First-principles data

Calculations on the reaction HCOOH* → HCO* + OH* on Ir(111) precovered with 2.9 PF3 per nm² (1.03 nm² cell) with RPBE//rev-vdW-DF2 (remark: not checked against measurements) yield a surface reaction energy ΔE, each adsorbate in its own cell of 0.49 eV. Calculations on the reaction Rh(acac)(cod)* + O* → Rh(cyclo[CH2CH2CHCHCH2CHCHCH])(acac)* + OH* on Rh(100) (acac: acetylacetonate, cod: 1,5-cyclooctadiene) with rev-vdW-DF2 (remark: this method puts whole depositions too far uphill) yield a surface reaction energy ΔE, each adsorbate in its own cell of -0.28 eV. With RPBE//rev-vdW-DF2, we obtain for the reaction AlH3Cl* + NiCl* → AlH2Cl* + NiHCl* on Al-terminated NiAl(100) (remark: this method puts whole depositions too far uphill) a surface reaction energy ΔE, each adsorbate in its own cell of -0.17 eV. With rev-vdW-DF2, we obtain for the reaction Ru(Me-amd)2(CO)* → Ru(Me-amd)(CO)* + Me-amd* on Al/Ru-terminated RuAl(110) (Me-amd: N,N'-dimethylacetamidinate) (remark: this method puts whole depositions too far uphill) a surface reaction energy ΔE, each adsorbate in its own cell of -0.07 eV.